Simulation summary

| Formula | Case | Theory | Remark | Activation barrier (from the adsorbed state) [eV] | Transition-state energy (relative to the separated reactants) [eV] | Reverse barrier [eV] |
|---|---|---|---|---|---|---|
| amorphous SiO2 with an areal fluorine density of 4.1 atoms/nm² | etch step (*O)2SiF2 + H2O(g) → (*O)SiF2(OH) + *OH (H2O breaking the Si-O back bond; once the site has reacted with 1 HF), reacting Si: initial d(Si-F) = 1.56, 1.57 Å, d(Si-O) = 1.60, 1.60 Å, 1.60 Å bond broken, 1.45 nm² supercell | RPBE//r²SCAN+rVV10 | r2SCAN+rVV10 missed its lab check on barriers; one patch of a glass that a learned potential made; one site of one small amorphous model; the surface is metastable, as it has a lower form | 1.10 | 1.10 | 1.17 |